First-principles data

With r2SCAN+rVV10, we obtain for a Mo atom (in ClMoO2; bonded to 2 O and Cl, and to 2 O of the surface) of reacted MoO2Cl2 (split into ClMoO2 (on O and Zr) and Cl (on Zr)) on bare (001) surface of monoclinic ZrO₂ (coverage 0.93 per nm²) (remark: the surface is metastable, as it has a lower form; other products may be lower) a shortest bond length Mo-O of 1.77 Å, a longest bond length Mo-O of 1.78 Å, a bond length Mo-Cl of 2.24 Å, a shortest bond length Mo-O (to the surface) of 1.92 Å, a longest bond length Mo-O (to the surface) of 1.94 Å and a height above the adsorbate-free surface's top heavy atom of 1.0 Å.

Calculations on a Mo atom (in Cl2MoO2; bonded to 2 O and 2 Cl, and to 2 O of the surface) of reacted MoO2Cl2 (split into Cl2MoO (on O) and O (on Si)) on Si(111) with OH chemisorbed on all top-layer Si atoms, one per atom (coverage 0.87 per nm²) with r2SCAN+rVV10 (remark: an idealized termination; other products may be lower) yield a shortest bond length Mo-O of 1.67 Å, a longest bond length Mo-O of 2.30 Å, a shortest bond length Mo-Cl of 2.32 Å, a longest bond length Mo-Cl of 2.43 Å, a shortest bond length Mo-O (to the surface) of 2.16 Å and a longest bond length Mo-O (to the surface) of 2.39 Å.

With r2SCAN+rVV10, we obtain for a surface Mo atom (bonded to 2 O and 10 Mo, and to N of the adsorbate; 0.9 Å below the adsorbate-free surface's top heavy atom) beside reacted Hf(NEt2)4 (split into C12H30HfN3 (on O) and C4H10N (on Mo)) on Mo(110), with half a layer of O in threefold hollows (2×1) (coverage 0.55 per nm²) (remark: other products may be lower) a shortest bond length Mo-O of 2.09 Å, a longest bond length Mo-O of 2.14 Å, a shortest bond length Mo-Mo of 2.56 Å, a longest bond length Mo-Mo of 3.32 Å and a bond length Mo-N (to the adsorbate) of 2.26 Å.